First-principles data

compound	case	method	remark	result
near-interface Ge dangling bond with three Ge back-bonds at GeO₂/Ge(001)	1.5 Å into the Ge from interface 2, total charge +1, reaction: Ge-H → bare Ge + H in a nearby bond	r²SCAN	one path at one site in one model; more than one step, with one saddle converged; a carrier stays in the bands, so the reacting atoms have another charge; not checked against measurements	forward activation energy 1.66 eV
Mo self-adatom on Mo(110) with 25 at.% Zr in the outermost layer	-	PBEsol	not checked against measurements; the added element's arrangement is assumed	activation energy for adatom hopping along the easiest direction 1.829 eV
amorphous In-Ga-Zn-O (In:Ga:Zn = 1:3:2)	O atom (bonded to 2 In and 1 Ga; 2.66 Å from the defect) at an O vacancy holding one H (charge +1; as H on metal; the missing O was bonded to 1 In and 2 Ga; nearest metals Ga at 1.8 Å, In at 2.1 Å, Ga at 2.8 Å, Ga at 3.2 Å and Ga at 3.2 Å)	HSE06 on r2SCAN geometries	such values missed their lab check; a learned potential made the glass	electric quadrupole coupling constant C_Q of the O-17 nucleus 6.41 MHz
clean AlN(101̄0) slab	Hf atom (bonded to 4 Cl, and to 2 N of the surface) of intact adsorbed HfCl4, coverage 1.08 per nm²	HSE06 ΔSCF on r2SCAN+rVV10 geometries	its lab check passed, but had no case like this; its calibration, in a metal, may not carry over; less sure, as electrons probably drifted into a level that the hole pulls down; less sure for a transition metal in a compound	Hf 4f7/2 core-electron binding energy (CEBE) from the adsorbate-free substrate's vacuum level on a scale anchored to one measured line 22.36 eV
amorphous In-Ga-Zn-O (In:Ga:Zn = 2:1:1)	In atom (neighbours O at 2.06, 2.09, 2.15, 2.22 and 2.57 Å; nearest metal Ga at 3.23 Å; 4.42 Å from the defect) at an O vacancy (charge +1; the missing O was bonded to 3 In and 1 Zn; nearest metals In at 2.0 Å, Zn at 2.1 Å, In at 2.3 Å, In at 2.3 Å and In at 3.7 Å)	r²SCAN	not checked against measurements; a learned potential made the glass; it may ionize in a larger cell; this method's Ga and In couplings were 30 to 70% too small in two measured radicals; the isotropic part lacks core polarization; this form is never the stable one in HSE06	¹¹⁵In Fermi contact hyperfine coupling 356 MHz; ¹¹⁵In HFCC (smallest-magnitude principal component) 350 MHz; intermediate-magnitude principal value of the ¹¹⁵In hyperfine tensor 350 MHz; ¹¹⁵In hyperfine interaction along the principal axis of strongest coupling 367 MHz
Zn(C₂H₅)₂(ads) on Zn-precovered Ir(111) with an Zn areal density of 15.5 × 10^14 cm⁻²	1.03 nm² cell	r2SCAN+rVV10//rev-vdW-DF2	the same calculation in rev-vdW-DF2 missed its lab check on clean surfaces; an adsorbed state may be short-lived; it may split as it lands	weakening of adsorption relative to the clean surface (positive if weaker) 1.80 eV
rearranged form of α-cristobalite SiO2(101) with NH2	recoil ejection of NH2 from the surface, kick along the outward normal to the group NH2 as a whole, which has 1 N-Si bond to the surface and whose N lies 0.89 Å below the highest atom, 1.63 nm² cell at 0 K, one trajectory after a recoil of 6.516 eV	r2SCAN molecular dynamics	-	max atomic displacement (slab atoms, at the time of NH₂ escape) 0.55 angstrom
freestanding (011)-oriented HfO₂ thin film 4 cation layers thick, cut from the ferroelectric orthorhombic Pca2_1 phase	polar axis c, with 1 × (F⁻ added on the positive face and O replaced by F on the negative face) per 37 Å² cell	r2SCAN+rVV10	not checked against measurements; the k-mesh can miss a band edge	depth of the bulk conduction band minimum below the vacuum level of the positive polar face 3.63 eV; electron affinity from the bulk CBM at the negative polar surface 1.74 eV
t-ZrO₂ (100) slab in vacuum (P42/nmc, 8 cation layers)	indexed on a 3.6 × 3.6 × 5.2 Å cell, with 1 × (O replaced by 2 F) on each face per 37 Å² cell	PBEsol on r2SCAN+rVV10 geometries	not checked against measurements	ΔE_bulk of the parent phase relative to the m-phase (P21/c) 78.7 meV per cation
tetragonal (P42/nmc) ZrO2 with La on 12.5% of the cation sites and compensating vacancies on 3.12% of the O sites, with the dopants filling adjacent cation planes in turn, normal to the polar phase's a axis	stress-free, Zr28La4O62 cell	r²SCAN	not checked against measurements; the tetragonal cell is distorted, and is tetragonal only on average	short lattice constant of the pseudocubic cell 5.171 angstrom; intermediate pseudocubic lattice parameter 5.213 angstrom; largest pseudocubic lattice parameter 5.227 angstrom
SiCl₂ on Si₀.₅Ge₀.₅(100)-(2×1):H, one H on every dimer atom	coverage 0.82 per nm², intact	HSE06-D3//r2SCAN+rVV10	not checked against measurements; one random arrangement of the alloy; at best metastable, as a reacted form is lower in r2SCAN+rVV10	adsorption energy, negative when adsorption is favourable -0.84 eV
a-InGaZnO₄ (cooling rate 3 K/ps)	Zn atom (bonded to 4 O and 1 H; to 4 O without the defect; 1.77 Å from the defect) at an O vacancy holding one H (charge +1; as H on metal; the missing O was bonded to 1 In, 1 Ga and 2 Zn; nearest metals Zn at 1.7 Å, Zn at 1.8 Å, Ga at 2.1 Å, In at 3.0 Å and Zn at 3.2 Å)	r²SCAN	such values missed their lab check; a learned potential made the glass; includes a lasting rearrangement of the glass; the sign means little, as η is near 1	⁶⁷Zn NQCC (C_Q) -10.7 MHz; quadrupolar asymmetry parameter ηQ 1